melt-quenched amorphous InGaZnO4 (quench rate 3 K/ps), defect-free, quenched sample 4; r2SCAN ΔSCF (remark: such values missed their lab check; a learned potential made the glass); offset of the average oxygen 1s minus indium 3d binding-energy difference from the crystalline In2O3 value 0.20 eV; shift in the mean binding-energy separation (O 1s minus Ga 2p) with respect to crystalline β-Ga2O3 -0.19 eV; offset of the average oxygen 1s minus zinc 2p binding-energy difference from the crystalline ZnO value -0.38 eV